{"compound": "(111) surface of iridium with 25% of its fcc hollows occupied by oxygen in a 2×2 superstructure", "system": "Nb atom (bonded to 5 Cl, and to O of the surface) of intact adsorbed NbCl5, surface concentration Γ = 0.98 nm⁻²", "method": "r²SCAN ΔSCF on r²SCAN+rVV10 geometries", "remark": "its lab check passed, but had no case like this; partly dissociated, with a bond stretched by over 18%; its calibration, in a metal, may not carry over; at best metastable, as a reacted form is lower; a bond of the surface opens; less sure for a transition metal in a compound", "core-level Nb 3d5/2 binding energy (from the Fermi level, calibrated to one measured line) [eV]": 205.46}
{"compound": "(2×1)-reconstructed Si(100) surface with one Si–OH and one Si–H per dimer, all Si–OH on the same side of the row", "system": "Nb atom (bonded to 5 Cl, and to O of the surface) of intact adsorbed NbCl5, surface concentration Γ = 0.85 nm⁻²", "method": "PBEsol ΔSCF on r²SCAN+rVV10 geometries", "remark": "its lab check passed, but had no case like this; the surface is metastable, as it has a lower form; its calibration, in a metal, may not carry over; less sure, as electrons probably drifted into a level that the hole pulls down; less sure for a transition metal in a compound", "core-level Nb 3d5/2 binding energy (from the vacuum level of the adsorbate-free surface, calibrated to one measured line) [eV]": 210.70}